{"compound": "tetragonal ordered Ba0.5Sr0.5Bi3", "space_group": "P4/mmm, no. 123", "system": "-3% uniaxial strain along [100]", "method": "MS2", "mean density of states in a window of roughly ±0.2 eV centred on EF [states/eV per atom]": 0.535}